formula; symmetry; system; lab value; functional; calculated energy band gap [eV]
Ba4HfO12PbZr2; I4/mmm, No. 139; -; -; HSE06@PBE; 4.2
AgKS4Sb2; C2, No. 5; -; -; r²SCAN; 1.2
SiGe; R-3m; (0001) surface, 12.9 Å film, hydrogen-capped; Si0.5Ge0.5 (alloy, amorphous): optical gap = 1.43 eV (film, hydrogenated a-Si,Ge:H, about 50 at.% Ge, magnetron sputtered, Tauc plot); PBE0@PBE; 2.2
Au2MgS4Si; Pmn2_1, No. 31; 2D sheet, 1 layer; -; LDA; 1.9